Computed values

formula & system & theory & mean length of its Al-Al bonds to the surface (before the kick) [Å] & mean length of its Al-O bonds to the surface (before the kick) [Å] & Bader charge of the kicked Al (before the kick) [e] & mean Bader charge of the Al bonded to it (before the kick) [e] & mean Bader charge of the O bonded to it (before the kick) [e] \\
\hline
initially bare Al(110), then modified (added O: 6.7 per nm²) & recoil ejection of Al from the surface, kick along the outward normal to the Al atom, which has 7 Al-Al and 4 Al-O bonds to the surface and lies 1.75 Å below the highest atom, 0.90 nm² cell at 0 K & r2SCAN & 2.87 & 1.92 & 2.34 & 0.98 & -1.70 \\